Calculated properties

HSE03 run on W2MoTeS2Se3, sheet (remark: doubtful) finished: E_vac − E_CBM = 3.69 eV
WC run on ε-Ti2N (P42/mnm), (100) surface, 9.9 Å film finished: work function φ = 2.49 eV
LDA run on (001)-oriented Li4RhH4 surface (I4/m), 4.1 Å thin film finished: DOS within ~0.2 eV of E_F = 0.234 states/eV per atom
PBEsol run on AlSnN2Br, (100) surface slab, ca. 7 Å thick, in the ordered crystal's own setting finished: calculated band gap = 0.00 eV
r²SCAN run on Sc3Al2GaN6 (R3), neutral scandium-site vacancy, 24-atom supercell finished: total spin moment per cell = 3 Bohr magnetons, maximum local spin moment = 0.601 Bohr magnetons
PBE run on MgZnF4 (P-42_1m) finished: G_Hill = 41.13 GPa, Hill Young's modulus E_H = 108.0 GPa, C11 = 121.0 GPa, C12 = 82.18 GPa, C13 = 72.15 GPa
MACE-MPA-0 (machine-learned potential) run on AlBN2 (Pmc21) finished: mean atomic volume = 8.1 Å³/atom
WC run on NbS2, sheet (remark: doubtful) finished: DOS within ~0.4 eV of E_F = 0.677 states/eV per atom